- MgP$_{2}$Ru [R3m, No. 160]: r2SCAN meta-GGA mean magnitude of the group velocity on the Fermi surface 3.586 10⁵ m/s
- Al (aluminum): GGA-PBE (remark: doubtful) mean magnitude of the group velocity on the Fermi surface 14.51 10⁵ m/s
- AlCuNb$_{2}$ [Pmmm, No. 47], +0.5% biaxial strain in the (001) plane: r2SCAN meta-GGA (remark: doubtful) mean magnitude of the group velocity on the Fermi surface 3.658 10⁵ m/s
- Na2CdPb [F-43m]: GGA-PBE (remark: doubtful) mean magnitude of the group velocity on the Fermi surface 7.351 10⁵ m/s
- rock-salt indium monotelluride: GGA-PBE (remark: doubtful) mean magnitude of the group velocity on the Fermi surface 9.168 10⁵ m/s
- BiEu$_{2}$Hg [Fm$\bar{3}$m, No. 225]: GGA-PBE mean magnitude of the group velocity on the Fermi surface 3.120 10⁵ m/s, maximum spin magnetic moment on a single atom 6.690 Bohr magnetons
- Ag$_{3}$Zn [Pm$\bar{3}$m, No. 221]: BLYP mean magnitude of the group velocity on the Fermi surface 11.16 10⁵ m/s
- GaInNSb [P3m1, No. 156]: GGA-PBEsol (remark: doubtful) mean magnitude of the group velocity on the Fermi surface 4.415 10⁵ m/s
- AgMo [Pm$\bar{3}$m, No. 221]: GGA-PBEsol (remark: doubtful) mean magnitude of the group velocity on the Fermi surface 3.914 10⁵ m/s
- CGeSnTi [P3m1, No. 156], on the lattice of GeSiCSn: PBEsol+SOC mean magnitude of the group velocity on the Fermi surface 1.921 10⁵ m/s
- HfMoN$_{2}$ [P$\bar{6}$m2, No. 187]: GGA-PBE (remark: doubtful) mean magnitude of the group velocity on the Fermi surface 2.733 10⁵ m/s
- AuGaTe$_{2}$ [P3m1, No. 156], -2% biaxial strain in the (0001) plane: optB88-vdW (remark: doubtful) mean magnitude of the group velocity on the Fermi surface 3.420 10⁵ m/s